First-principles data

[r2SCAN+rVV10 with HSE06 band edges] CdSnP₂(110)/NdPdBi(110) heterostructure (remark: 4f levels left out): VBO (CdSnP₂ − NdPdBi) = -1.01 eV, CBO (CdSnP₂ − NdPdBi) = -0.02 eV